First-principles data

| Compound | Symmetry | System | Theory | Remark | Result |
|---|---|---|---|---|---|
| TiPtNiZn | I-4m2 | (100) surface, 5.7 Å film | SevenNet-0 (machine-learned potential) | - | specific surface energy 1.22 J/m² |
| Mn₆GeSi | P4/mmm, no. 123 | neutral germanium-on-manganese antisite (next to 8 Mn and 4 Si), 32-atom cell, from the pure elements | PET-OMat-S (machine-learned potential) | - | E_form 0.58 eV |
| Pb₃Sn₂S₃Te₂ | Cm, no. 8 | selenium substitutional on sulfur (next to 5 Pb and 1 Sn), 1 in 9 | HSE | - | calculated largest spacing between adjacent energy levels near the Fermi level 0.977 eV; calculated HOMO-LUMO gap 0.977 eV |
| BaY₂Ag₃ | - | (110)-cut slab, about 8 Å thick (on the ordered crystal's own axes) | r²SCAN | - | calculated bandgap energy 0.00 eV |
| Fe₆Co₅Ni | - | (101̄0)-cut slab, about 10 Å thick ({211} on the underlying cubic axes), with Ru for the outermost Fe | HSE12s | doubtful: the cells may differ in a second way, such as a distortion that only some of them made, so their differences needn't come from the stated change | density of states within about 0.2 eV of the Fermi energy 0.238 states/eV per atom; spin polarization P close to the Fermi level 14.50 % |
| α-germanium monoselenide | Pnma, no. 62 | carbon substitutional on selenium, 1 in 16 | mBEEF | doubtful: it includes the strain energy of another functional's geometry | substitution energy 3.56 eV |
| NiCu₂Sn₄ | R3̄m, no. 166 | - | PET-OMat-S (machine-learned potential) | - | bulk elastic modulus 79 GPa |
| niobium diarsenide (NbAs₂) | C2/m, no. 12 | bismuth substitutional on arsenic (8-fold site), 1 in 24 | optB86b-vdW | doubtful: it includes the strain energy of another functional's geometry | substitution energy 1.40 eV |
| LaPtGa3 | I4mm | (100) surface, 8.7 Å film | r²SCAN+SOC | - | density of states within about 0.2 eV of the Fermi energy 0.554 states/eV per atom |
| Sc₆Sn₂O | Fm3̄m, no. 225 | - | MACE-MPA-0 (machine-learned potential) | - | bulk elastic modulus 82 GPa |
| WIr₂Al | P4/mmm, no. 123 | (110) facet, 6.0 Å film | HSE | - | calculated bandgap energy 0.00 eV |
| YWN3 | C2/c | (001) surface, 5.8 Å film | r²SCAN | - | nearest-neighbor distance averaged over all atoms 1.937 Å; separation of the film's two opposite outermost atomic planes 4.666 Å; smallest interatomic separation 1.771 Å |
| magnesia (MgO) | P6₃mc, no. 186 | (112̄0) facet, 8.1 Å film | HSE | - | nearest-neighbor distance averaged over all atoms 1.925 Å; separation of the film's two opposite outermost atomic planes 6.423 Å; smallest interatomic separation 1.876 Å |
| Ag₃Cu | P6₃/mmc, no. 194 | (101̄0) facet, 9.7 Å film | LDA (VWN) | - | density of states within about 0.2 eV of the Fermi energy 0.273 states/eV per atom |
| Rb₂ZrCl₂I₄ | C2/m, no. 12 | (001) facet, 19.2 Å film | DFT-LDA | - | ionization energy 5.75 eV |
| vanadium digermanide (VGe₂) | P6₂22, no. 180 | (112̄0) facet, 8.7 Å film | MACE-MPA-0 (machine-learned potential) | - | specific surface energy 1.27 J/m² |
| Zr4Mo4SiGe3 | Pm | - | MACE-MPA-0 (machine-learned potential) | - | G_Hill 94.25 GPa; isotropic Young's modulus in the Voigt–Reuss–Hill (VRH) scheme 240.0 GPa; ω_max(Γ) of the simulation cell 355.3 cm-1; mixing energy relative to ZrMoSi and ZrMoGe in the Pnma structure -0.507 meV per atom; isotropic Poisson ratio (VRH) 0.273; longitudinal acoustic velocity (polycrystalline average) 6.186 km s⁻¹ |
| Hf6GaBi2 | P-62m | - | SevenNet-l3i5 (machine-learned potential) | doubtful: it relaxed to a cell whose proportions differ from the given one's by over 8% | enthalpy of formation -0.25 eV/atom |
| NiAgCu₂Al₆ | Cm, no. 8 | neutral aluminum vacancy (site 5 of 6), 30-atom cell | r²SCAN | - | density of states within about 0.4 eV of the Fermi energy 0.212 states/eV per atom |
| Ba₂UMnO₆ | Fm3̄m, no. 225 | - | PBEsol+U | doubtful | calculated largest spacing between adjacent energy levels near the Fermi level 2.216 eV |
| La₈As₃PS₄ | R3̄m, no. 166 | selenium substitutional on sulfur (site 2 of 2), 1 in 8 | HSE | doubtful: it includes the strain energy of another functional's geometry | substitution energy 0.28 eV |
| MgY₂Cu₂ | P4/mbm, no. 127 | (100) facet, 7.6 Å film | SCAN+rVV10 | - | work function φ 3.40 eV |
| ferroferric oxide (Fe₃O₄) | Fd3̄m, no. 227 | zirconium substitutional on iron (4-fold site), 16.7% Zr | HSE | - | net spin magnetic moment per cell 22 Bohr magnetons; highest spin moment of any atom 3.975 Bohr magnetons |
| HfSbTe | Immm, no. 71 | (100) facet, 5.8 Å film | r²SCAN+rVV10 | doubtful | density of states within about 0.2 eV of the Fermi energy 0.372 states/eV per atom |
| Sr₂PdO₄ | Pbam, no. 55 | - | r²SCAN | - | calculated smallest direct gap 1.048 eV |
| TiHfZr₇ | P6̄m2, no. 187 | - | PET-OMAD-S (machine-learned potential) | - | enthalpy of formation 0.01 eV/atom |
| betaII-lithium iron silicate | - | - | HSE | - | calculated HOMO-LUMO gap 3.639 eV; highest spin moment of any atom 3.638 Bohr magnetons |
| Ni8Ge | I4/mmm | neutral Ni vacancy (next to 2 Ge and 10 Ni), 27-atom cell | r²SCAN+rVV10 | doubtful | net spin magnetic moment per cell 11.52 Bohr magnetons |
| In3GaP2Sb2 | R3m | (11-20) surface, 4.3 Å film | DFT-LDA | - | ionization energy 5.29 eV |
| Ti₆Ga₂C | Fm3̄m, no. 225 | (111) facet, 18.7 Å film | r²SCAN | doubtful: it includes the strain energy of another functional's geometry | specific surface energy 1.82 J/m² |
| zirconium dioxide (ZrO₂) | C2/m, no. 12 | neutral zirconium vacancy (site 2 of 2), 36-atom cell | r²SCAN+D3(BJ) | - | net spin magnetic moment per cell 4 Bohr magnetons; highest spin moment of any atom 0.805 Bohr magnetons |
| cadmium orthostannate (Cd₂SnO₄) | C2/m, no. 12 | neutral cadmium vacancy, 28-atom cell, from the pure elements | GGA-PBEsol | - | E_form 4.88 eV |